Compound	Symmetry	Theory	V/N [A^3/atom]
Ag3AuO6	P1	vdW-DF2	14.2